Simulation summary

With RPBE molecular dynamics, we obtain for one impact of a neutral 5 eV H atom on reconstructed β-Si$_3$N$_4$(0001) without any termination (normal incidence, aim offset 0.1 Å from the highest Si atom, miss distances 0.10 Å from Si 0.6 Å under the top and 1.66 Å from N at the top, slab 0 K) (remark: not checked against measurements; one trajectory, not a mean) a H projectile depth at deepest penetration (from the topmost host atom, positive downward) of -0.36 Å and an E$_{recoil}$,max (slab atoms) of 0.38 eV.